Computed values

hybrid DFT (HSE06) predicts that HgWO4 [C2/c] has a calculated energy band gap of 3.66 eV.

hybrid DFT (HSE06) predicts that tetragonal Zn₂GeSe₄ [I4̄2m] has a calculated min. direct gap of 2.55 eV.